DFT results

Compound & Functional & Remark & Energy of the substitutional Ta above the most stable state of Ta there [eV] & Energy of the pair of substitutional Ta and a vacancy on Ru sites above the most stable state of Ta there [eV] \\
\hline
Ta diffusion along the (10-11)[1-210] symmetric tilt grain boundary in hcp Ru & r2SCAN & this method missed its lab check & 0.00 & 1.94 \\